According to r2SCAN+rVV10, MoO2Cl2 adsorbed on a full inhibitor layer of 3-hexyne (bound by hexyne + H* → C6H11*; 2.7 per nm²), less one molecule per cell, on amorphous MoO3 with 4.1 × 10¹⁴ OH/cm² (model of Mo native oxide) (simulation cell cross-section 1.46 nm²) (remark: one patch of a glass that a learned potential made) has a shortest distance from the molecule's Mo to the surface's O of 2.16 Å, a height of the precursor's Mo above the undisturbed layer's top heavy atom of 0.4 Å and a net Bader charge of the adsorbed molecule of -0.08 e. At the r2SCAN on r2SCAN+rVV10 geometries level, a Pca2_1 ZrO2 (001) slab in vacuum (6 cation layers) (bulk P ∥ c, 1×2 cell, 1 × [F⁻(ads) on the +P face, substitutional F_O on the −P face] per 53 Å² cell) (remark: not checked against measurements) shows an energy of the crystal that it was cut from relative to the bulk monoclinic (P21/c) phase of 50.0 meV per cation and a vacuum level at the polarization's positive face minus that at its negative face of 0.45 eV. At the DD-PBE0 level, an O vacancy in amorphous In-Ga oxide (In:Ga = 3:1) (180-atom sample no. 8) (remark: a learned potential made the glass; not checked against measurements; corrected for the glass's own relaxation) shows a transition level below conduction band (+2/0, between each charge's most stable site) of -0.29 eV. At the rev-vdW-DF2 level, splitting of Al(C2H5)Cl* into AlCl* + C2H5* on the mixed aluminum/rhodium-terminated RhAl(110) surface shows a Al-C distance in the transition state (breaking bond) of 2.59 Å, a magnitude of the transition state's imaginary frequency (rigid slab) of 152 cm-1, a net Bader charge on the adsorbate in the transition state of 0.31 e and a zero-point correction to the forward barrier of -0.05 eV. According to HISS, an O vacancy holding one H in amorphous InGaZnO4 (remark: a learned potential made the glass; not checked against measurements; leaves out sites that trap nothing; some of its traps are shallow in r2SCAN, and may ionise in a larger cell) has a standard deviation over sites of the transition level (+1/-1) of 0.26 eV and a standard deviation over sites of the transition level (+1/-1, after any downhill hop at each charge) of 0.27 eV. At the PBEsol on r2SCAN geometries level, W dissolved in Ru (space group P63/mmc) (remark: the same calculation in r2SCAN missed its lab check on differences between solutes) shows an equilibrium activation energy of diffusion by vacancies, from its most stable site of 5.45 eV. At the DD-r2SCAN level, a defect pair of the hydrogen interstitial and an arsenic atom occupying a silicon lattice site in alpha-quartz SiO2 (total spin moment of 1 μB in the -1 charge state and 0 μB in the -2 charge state, with a metastable structure in the -2 charge state) (remark: it has rearranged away from the named sites; one charge is never the lowest (negative U); the pair isn't bound at some charges; such values missed their lab check) shows a vertical photoionization energy (electron release from charge -2) of 2.38 eV and a vertical emission energy if radiative (hole capture at charge -2) of 8.20 eV. According to B2GP-PLYP-D3(BJ)//ωB97X-D3(BJ), gaseous GeI2 (name: diiodogermylene) (remark: not checked against measurements) has an adiabatic ionization energy of 8.87 eV and an adiabatic electron affinity of 1.82 eV. At the r2SCAN-D4/SMD//B3LYP-D4 level, the wet-etch step in which aqueous H3PO4 breaks the Ge-O bond of GeH2(GeH3)-OH (a cluster representing germanium) (microsolvated by 3 extra waters, 1 mol/L etchant, associative route) (remark: this method missed its lab check) shows a Gibbs energy barrier at 25 °C (largest rise from the reactants or any minimum reached first) of 43.9 kJ/mol and a log10 of the Eyring rate per bond in s⁻¹ (25 °C, 1 mol/L of etchant) of 5.1. According to ωB97M-V/SMD//B3LYP-D4 with no outer waters, aqueous [Co(C4H3O6)(H2O)3]⁻ (octahedral, quartet, ligand bound by 1 alcohol O, 1 alcohol OH and 1 carboxyl O, protonated at coordinated alcohol O; ligand, in any protonation state: L-tartrate) has a HOMO energy of -8.771 eV, a LUMO energy (may be a diffuse state) of 0.636 eV, a continuum solvation energy of -483.4 kJ/mol and a dipole moment (about the center of mass) of 25.90 D. According to HSE06 ΔSCF on r2SCAN+rVV10 geometries, a surface O atom (bonded to 3 Hf, and to Si of the adsorbate; 1.0 Å below the adsorbate-free surface's top heavy atom) beside the adsorbed product of the step O-H* + Si(nPr)Cl3 → O-Si(nPr)Cl2* + HCl on hydroxylated monoclinic HfO2 (-111) facet with 2.3 terminal OH and 2.3 μ-OH groups per nm² (surface coverage 0.76 nm⁻²) (remark: its lab check passed, but had no case like this; the product may have lower forms) has a core-level O 1s binding energy (from the vacuum level of the adsorbate-free surface, calibrated to one measured line) of 535.73 eV and a core-level O 1s binding-energy shift (relative to the substrate's own line) of 0.54 eV. At the r2SCAN+rVV10 level, TaCl5 adsorbed on a-Si3N4 with an areal density of 4.3 per nm² for NH2 and 4.3 per nm² for NH (simulation cell cross-section 1.16 nm²) (remark: includes a surface proton's move; one patch of a glass that a learned potential made; the slab has a lower form) shows a change in the cell's dipole moment on adsorption (positive if its positive end points outward) of -1.20 e Å, a zero-point correction to the adsorption energy of 0.04 eV and a harmonic entropy of adsorption (250 °C, 1 bar) of -202 J/(mol K).